Computed values

formula & system & method & remark & result \\
\hline
hexagonal 2H-MoS2 (P63/mmc) with S sites 2.08% occupied by I (7.7×10²⁰ dopants/cm³) & layered crystal in bulk form, neutral dopant superlattice, r2SCAN+rVV10 cell parameters of the undoped host, SOC excluded & r2SCAN on r2SCAN+rVV10 geometries & not checked against measurements; its carriers are neither clearly free nor bound & M_tot per dopant 0.59 Bohr magnetons; I local moment 0.03 Bohr magnetons; magnetic moment μNN on the neighbors of I 0.42 Bohr magnetons \\
F-43m ZnSe with [Cu_Zn] = 1.4×10²¹ cm⁻³ (6.25% of Zn sites) & periodic dopants in charge state q = 0, undoped lattice parameters from r2SCAN, w/o SOC & LAK on r2SCAN geometries & not checked against measurements; its carriers are neither clearly free nor bound & M_tot per dopant 0.88 Bohr magnetons; Cu local moment 0.28 Bohr magnetons; magnetic moment μNN on the neighbors of Cu 0.25 Bohr magnetons \\